* amorphous InGaZnO4 of low density (5.53 g/cm³), H atom (neighbours Ga at 1.56 Å (which has 3 O), In at 2.31 Å (4 O); nearest O at 2.58 and 2.76 Å) at an O vacancy holding one H (charge -1; as H on metal; the missing O was bonded to 1 In and 2 Ga; nearest metals Ga at 1.6 Å, In at 2.3 Å, Ga at 2.6 Å, Zn at 3.5 Å and Ga at 3.5 Å): HSE06 on r²SCAN geometries (remark: such values missed their lab check, which had only other elements; a learned potential made the glass; metals trap two of the electrons, and in HSE06 such forms are almost never as stable as charge +1; includes a lasting rearrangement of the glass) nuclear quadrupole coupling constant C_Q of ²H 0.076 MHz, asymmetry parameter of the nuclear quadrupole interaction 0.13